crystal & system & method & remark & mixing enthalpy ΔH_mix with respect to ZrS₃ and HfS₃ in the same 2D structure [meV per atom] \\
\hline
ordered Hf₀.₇₅Zr₀.₂₅S₃ & 2D sheet & PBE & doubtful: it includes the strain energy of another functional's geometry & 0.023 \\